Calculated properties

Formula  Space group  Case  Theory  Remark  Result
orthorhombic Ta$_{2}$W$_{6}$NbMo  Amm2, no. 38  -  PET-MAD-S 1.6 (machine-learned potential)  -  bulk elastic modulus 199 GPa
(10$\bar{1}$0) trigonal MgLaPt$_{2}$Al$_{2}$ surface  P$\bar{3}$m1, no. 164  11.4 Å slab  MGGAC  -  calculated energy band gap 0.0 eV
monoclinic Bi$_{2}$SbGaTe$_{6}$  Pm, no. 6  2D form, 2 ML  GGA-PBEsol  doubtful: the gap is so narrow that the bands may be crossed or inverted  calculated energy band gap 0.1 eV
(001) cubic MgTi$_{4}$O$_{8}$ surface  F$\bar{4}$3m, no. 216  8.4 Å slab  GGA-PBEsol  -  near-Fermi-level density of states (DOS, window half-width ≈ 0.2 eV) 0.456 states/eV per atom
monoclinic Mg$_{4}$Y$_{3}$Cu$_{2}$  C2/m, no. 12  -  PET-OMAD-S (machine-learned potential)  without LO-TO splitting  highest-frequency Γ mode without LO–TO splitting 261 cm-1
(10$\bar{1}$0) rhombohedral BaLaTe$_{2}$ surface  R$\bar{3}$m, no. 166  6.7 Å slab  HSE  doubtful: it includes the strain energy of another functional's geometry  γ$_{surf}$ 0.7 J m-2
tetragonal ordered Sn$_{0.4}$Si$_{0.6}$  I$\bar{4}$m2, no. 119  Bi substitutional on Sn ($\mathrm{Bi_{Sn}}$) (site 2 of 3), substituted fraction x = 1/12  HSE  -  calculated maximum gap around the Fermi energy 0.362 eV; calculated occupied-unoccupied gap 0.000 eV
ZrNbSn2Te8  Pm  -  r2SCAN+D3(BJ)  -  mean atomic volume 32 Å3/atom